DFT results

Within DFT-r2SCAN, silicon carbide (space group #186) (WZ, (0001)[11̄00] shear loading, other σij = 0) is found to have a shortest Si–C bond length at peak stress among bonds present in the unstrained crystal of 1.83 Å and a length of the longest original Si–C bond at the stress maximum of 2.03 Å.